Simulation summary

formula  symmetry  system  functional  result
MgCu2-type ZrW₂  -  biaxial ε_∥ = -1%, (110) plane  EAM (force field)  strain energy 4.419 meV/atom; direction-averaged in-plane stress σ_ip (positive for tension) -3.864 GPa
SrHgO₂  R3̄m, #166  biaxial ε_∥ = +0.75%, (0001) plane  r2SCAN  strain energy 0.442 meV/atom; direction-averaged in-plane stress σ_ip (positive for tension) 0.647 GPa
InAlO₃  R3m, #160  biaxial ε_∥ = -2.4%, (0001) plane  MACE-MPA-0 (machine-learned potential)  strain energy 14.19 meV/atom; direction-averaged in-plane stress σ_ip (positive for tension) -8.783 GPa
Zn₂SeTe  P4̄m2, #115  biaxial ε_∥ = -2.4%, (001) plane  PBE  strain energy 6.824 meV/atom; direction-averaged in-plane stress σ_ip (positive for tension) -1.757 GPa
CrB-type nickel monoboride  -  biaxial ε_∥ = -3.6%, (100) plane  CHGNet 0.3.0 (machine-learned potential)  strain energy 14.03 meV/atom; direction-averaged in-plane stress σ_ip (positive for tension) -8.743 GPa
β-cristobalite silicon dioxide  I4̄2d, #122  biaxial ε_∥ = -4.5%, (110) plane  r2SCAN  strain energy 18.70 meV/atom; direction-averaged in-plane stress σ_ip (positive for tension) -4.237 GPa
SiGe  P-3m1  +3% biaxial strain in the (0001) plane  r2SCAN  strain energy 24.00 meV/atom; direction-averaged in-plane stress σ_ip (positive for tension) 5.708 GPa
hexagonal close-packed titanium  -  biaxial ε_∥ = -0.8%, (0001) plane  PET-MAD-S 1.6 (machine-learned potential)  strain energy 1.431 meV/atom; direction-averaged in-plane stress σ_ip (positive for tension) -1.648 GPa
GaN (gallium(III) nitride)  -  biaxial ε_∥ = -1.6%, (112̄0) plane  Stillinger-Weber (force field)  strain energy 7.160 meV/atom; direction-averaged in-plane stress σ_ip (positive for tension) -6.292 GPa
antifluorite sodium telluride  -  -3% [001] uniaxial strain, lateral dimensions fixed  LDA  strain energy 3.203 meV/atom; longitudinal stress in uniaxial tension (+) or compression (−) -1.135 GPa
D022 niobium trialuminide  I4/mmm, #139  +2% [110] uniaxial strain, lateral dimensions fixed  PET-MAD-S 1.6 (machine-learned potential)  strain energy 5.510 meV/atom; longitudinal stress in uniaxial tension (+) or compression (−) 5.432 GPa
zinc-blende cadmium selenide  -  biaxial ε_∥ = +2.4%, (001) plane  PBEsol  strain energy 3.880 meV/atom; direction-averaged in-plane stress σ_ip (positive for tension) 0.967 GPa
rock-salt BaSe  Fm-3m  -1.5% biaxial strain in the (001) plane  MS2  strain energy 5.439 meV/atom; direction-averaged in-plane stress σ_ip (positive for tension) -1.632 GPa
GaAl₂N₃  I4/mmm, #139  biaxial ε_∥ = -1.5%, (100) plane  r2SCAN  strain energy 8.437 meV/atom; direction-averaged in-plane stress σ_ip (positive for tension) -10.62 GPa
B₂PSb  R3m, #160  biaxial ε_∥ = +1%, (0001) plane  rev-vdW-DF2  strain energy 2.805 meV/atom; direction-averaged in-plane stress σ_ip (positive for tension) 2.914 GPa
monteponite (cadmium(II) oxide)  -  (111) plane strained biaxially by +1.5%, remaining dimensions unchanged  PBE+D3(BJ)  strain energy 5.482 meV/atom; direction-averaged in-plane stress σ_ip (positive for tension) 4.156 GPa
AlBP₂  R3m, #160  +1.6% [0001] uniaxial strain, lateral dimensions fixed  PBEsol  strain energy 3.447 meV/atom; longitudinal stress in uniaxial tension (+) or compression (−) 4.343 GPa
diamond (carbon)  -  uniaxial strain ε = +1.6% along [001]  PET-OMat-S (machine-learned potential)  strain energy 4.513 meV/atom; longitudinal stress in uniaxial tension (+) or compression (−) 15.66 GPa
B1 strontium selenide  -  (001) plane strained biaxially by +3%, remaining dimensions unchanged  WC  strain energy 18.29 meV/atom; direction-averaged in-plane stress σ_ip (positive for tension) 2.986 GPa
MgZnSe₂  P3m1, #156  biaxial ε_∥ = -1.5%, (0001) plane  SevenNet-l3i5 (machine-learned potential)  strain energy 3.101 meV/atom; direction-averaged in-plane stress σ_ip (positive for tension) -1.319 GPa
NaNO2  Imm2  -1% biaxial strain in the (010) plane  LDA  strain energy 0.514 meV/atom; direction-averaged in-plane stress σ_ip (positive for tension) -0.709 GPa
2H-silicon carbide  P6₃mc, #186  biaxial ε_∥ = -2.25%, (101̄0) plane  PET-OMat-S+D3(BJ) (machine-learned potential)  strain energy 18.50 meV/atom; direction-averaged in-plane stress σ_ip (positive for tension) -13.22 GPa
ScInN₂  P4/mmm, #123  [001]–[110] shear strain: +3.6%  r2SCAN  strain energy 6.956 meV/atom; τ 5.074 GPa
rock-salt lanthanum antimonide  -  (001) plane strained biaxially by -3%, remaining dimensions unchanged  PET-OMat-S (machine-learned potential)  strain energy 29.90 meV/atom; direction-averaged in-plane stress σ_ip (positive for tension) -4.967 GPa